Calculated properties

- clean W(110) surface, reaction C4H9* + H2 → C4H10 + H* at a full inhibitor layer of butanethiol (bound by BuSH → C4H9* + S* + ½ H2; 2.7 per nm²), 1.48 nm² cell, gas at 10 Pa: transition-state theory on rev-vdW-DF2//r2SCAN+rVV10 (remark: r2SCAN+rVV10 missed its lab check on layers' densities and losses; a higher saddle may lie on the way) Arrhenius activation energy for reaction from the adsorbed state (250 °C) 0.15 eV, log10 of the first-order rate constant for reaction of the adsorbed species, in s⁻¹, at 250 °C 8.7, log10 of the reverse rate constant in s⁻¹ at 250 °C 4.1, log10 of the reaction probability at 250 °C -3.5
- amorphous SiO2 with 4.1 OH per nm², reaction O-H* + Ru(EtCp)2 → O-Ru(EtCp)* + EtCpH (Ru(EtCp)2 = bis(ethylcyclopentadienyl)ruthenium) at a full inhibitor layer of acetic acid (bound by AcOH + OH* → C2H3O2* + H2O; 3.4 per nm²), less one molecule per cell,, 1.45 nm² cell, gas at 10 Pa: transition-state theory on optB88-vdW//r2SCAN+rVV10 (remark: not checked against measurements; one patch of a glass that a learned potential made; the slab has a lower form; with estimated vibrations) Arrhenius activation energy for reaction from the adsorbed state (250 °C) 1.82 eV, log10 of the first-order rate constant for reaction of the adsorbed species, in s⁻¹, at 250 °C -6.4, log10 of the reverse rate constant in s⁻¹ at 250 °C 5.6, Arrhenius activation energy for desorption of the gaseous product at 250 °C 1.27 eV, log10 of the desorption rate constant of the gaseous product in s⁻¹ at 250 °C 5.5, log10 of the reaction probability at 250 °C -16.2
- bare TiN(100), reaction [C5H7O2]* + Zr(NMe2)4 → NMe2* + [C5H7O2]Zr(NMe2)3* (Zr(NMe2)4 = tetrakis(dimethylamido)zirconium) at a full inhibitor layer of acetylacetone (enol) (bound by Hacac → C5H7O2* + ½ H2; 3.4 per nm²), less one molecule per cell,, 1.78 nm² cell, gas at 10 Pa: transition-state theory on optB88-vdW//r2SCAN+rVV10 (remark: not checked against measurements; with estimated vibrations) Arrhenius activation energy for reaction from the adsorbed state (250 °C) 1.46 eV, log10 of the first-order rate constant for reaction of the adsorbed species, in s⁻¹, at 250 °C -6.6, log10 of the site-normalised forward rate (s⁻¹) at 250 °C, reverse step neglected -13.9
- clean Cu(111) surface, reaction iPrOH → OiPr* + H* (by O-H scission; iPrOH = isopropanol), 0.88 nm² cell, gas at 10 Pa: transition-state theory on rev-vdW-DF2//r2SCAN+rVV10 (remark: this method missed its lab check on sticking probabilities) Arrhenius activation energy for reaction from the adsorbed state (250 °C) 0.93 eV, log10 of the first-order rate constant for reaction of the adsorbed species, in s⁻¹, at 250 °C 3.9, log10 of the reverse rate constant in s⁻¹ at 250 °C 3.9, log10 of the reaction probability at 250 °C -8.2
- amorphous HfO₂ surface bearing 6.7 OH groups per nm², reaction C6H5S* + H2O → PhSH + OH* at a full inhibitor layer of benzenethiol (bound by PhSH + OH* → C6H5S* + H2O; 4.2 per nm²), 1.19 nm² cell, gas at 10 Pa: transition-state theory on optB88-vdW//r2SCAN+rVV10 (remark: r2SCAN+rVV10 missed its lab check on layers' densities and losses; a higher saddle may lie on the way; an unconfirmed saddle; one patch of a glass that a learned potential made; the top comes before the co-reactant splits; with estimated vibrations) Arrhenius activation energy for reaction from the adsorbed state (250 °C) 1.34 eV, log10 of the first-order rate constant for reaction of the adsorbed species, in s⁻¹, at 250 °C 2.3, log10 of the reverse rate constant in s⁻¹ at 250 °C 3.1, log10 of the reaction probability at 250 °C -5.1
- amorphous Si3N4 with 4.3 NH2 and 4.3 NH per nm², reaction N-H* + MoCl5 → N-MoCl4* + HCl at a full inhibitor layer of 2,2,6,6-tetramethyl-3,5-heptanedione (enol) (bound by Hthd + NH2* → C11H19O2* + NH3; 1.7 per nm²), less one molecule per cell,, 1.16 nm² cell, gas at 10 Pa: transition-state theory on rev-vdW-DF2//r2SCAN+rVV10 (remark: not checked against measurements; an unconfirmed saddle; its edge-sharing tetrahedra may be unusually reactive; one patch of a glass that a learned potential made; the adsorbed precursor is ionized, so this holds only at about one per cell; the reference layer relaxed to a lower form; the slab has a lower form; with estimated vibrations) Arrhenius activation energy for reaction from the adsorbed state (400 °C) 0.08 eV, log10 of the first-order rate constant for reaction of the adsorbed species, in s⁻¹, at 400 °C 9.9
- amorphous Al₂O₃ surface bearing 7.2 OH groups per nm², reaction O-H* + Zr(NMe2)4 → O-Zr(NMe2)3* + HNMe2 (Zr(NMe2)4 = tetrakis(dimethylamido)zirconium), 1.11 nm² cell, gas at 10 Pa: transition-state theory on optB88-vdW//r2SCAN+rVV10 (remark: r2SCAN+rVV10 missed its lab check on sticking probabilities; crowded by its periodic images; includes a surface proton's move; one patch of a glass that a learned potential made; the slab has a lower form) Arrhenius activation energy for reaction from the adsorbed state (250 °C) 0.12 eV, log10 of the first-order rate constant for reaction of the adsorbed species, in s⁻¹, at 250 °C 10.6
- bare Mo(110), reaction Ru(chd)(CO)3 → Ru(chd)(CO)2* + CO* (Ru(chd)(CO)3 = tricarbonyl(1,3-cyclohexadiene)ruthenium), 1.12 nm² cell, gas at 10 Pa: transition-state theory on rev-vdW-DF2//r2SCAN+rVV10 (remark: this method missed its lab check on sticking probabilities) Arrhenius activation energy for reaction from the adsorbed state (250 °C) 0.40 eV, log10 of the first-order rate constant for reaction of the adsorbed species, in s⁻¹, at 250 °C 9.2, log10 of the reverse rate constant in s⁻¹ at 250 °C 7.8, log10 of the site-normalised forward rate (s⁻¹) at 250 °C, reverse step neglected 4.2
- clean Ru(0001) surface, reaction HfCl4 → HfCl3* + Cl* at a full inhibitor layer of pentanenitrile (bound by BuCN → C5H8N* + ½ H2; 2.5 per nm²), less one molecule per cell,, 1.57 nm² cell, gas at 10 Pa: transition-state theory on rev-vdW-DF2//r2SCAN+rVV10 (remark: not checked against measurements; other bonds change too; with estimated vibrations) Arrhenius activation energy for reaction from the adsorbed state (250 °C) 0.22 eV, log10 of the first-order rate constant for reaction of the adsorbed species, in s⁻¹, at 250 °C 11.0, log10 of the reverse rate constant in s⁻¹ at 250 °C 12.2, log10 of the site-normalised forward rate (s⁻¹) at 250 °C, reverse step neglected 4.1